[HISS + transition-state theory with r2SCAN prefactors] an O vacancy in amorphous InGaZnO4 (cooled at 3 K/ps), 168-atom sample no. 8 (remark: a learned potential made the glass; not checked against measurements; corrected for the glass's own relaxation): activation energy of the defect's diffusivity (charge +2, 100 to 400 °C) = 1.71 eV, log10 of the diffusivity's Arrhenius prefactor in cm²/s (charge +2, 100 to 400 °C) = -0.3